Computed values

[HSE06//r2SCAN+rVV10] hydroxylated rutile SnO₂(110) slab (OH_t = 4.7 nm⁻², OH_b = 4.7 nm⁻²) after OH→Br exchange of 9.3 nm⁻², reaction OH(surface) + 1/2 Br2(g) → Br(surface) + 1/2 O2(g) + 1/2 H2(g), 1.29 nm² surface cell (remark: not checked against measurements; its electronic state is in doubt; sensitive to the slab's thickness): mean reaction energy (from zero up to this coverage) = 2.25 eV
[HSE06 ΔSCF] SiO₂ on Si₀.₇₅Ge₀.₂₅(110) biaxially strained to the Si lattice constant, Si atom (bonded to 4 Si at 2.35 to 2.42 Å; 1.3 Å from the defect's centre; 0.5 Å into the Si0.75Ge0.25 from the interface) at an O vacancy (charge 0; 0.6 Å into the amorphous SiO2 from the interface) in a stack (remark: atoms' shifts narrowly missed their lab check; one small model of the interface; the frozen core made Si's shifts 12% too large in test molecules): core-level Si 2p binding-energy shift (relative to the mean line inside the Si0.75Ge0.25 without the defect) = 0.03 eV